DFT results

Calculations on a Zn atom (bonded to 4 O at 1.87 to 2.06 Å) in low-density non-crystalline InGaZnO4 (mass density 5.53 g/cm³) (defect-free, melt-quenched sample 1) with DFT (r2SCAN) (remark: such values missed their lab check; a learned potential made the glass) yield a quadrupole coupling C_Q of ⁶⁷Zn of 22.5 MHz and a field-gradient asymmetry η of 0.72.